Calculated properties

crystal	case	theory	remark	oxygen-17 quadrupolar coupling C_Q [MHz]
amorphous InGaZnO₄ generated with a cooling rate of 270 K/ps	O atom (bonded to 3 In; 3.57 Å from the defect) at interstitial H (charge +1; as a hydroxyl; nearest metals Zn at 2.6 Å, Ga at 2.7 Å, In at 2.7 Å, Zn at 2.7 Å and Zn at 2.8 Å)	HSE06 on r²SCAN geometries	such values missed their lab check; a learned potential made the glass	4.20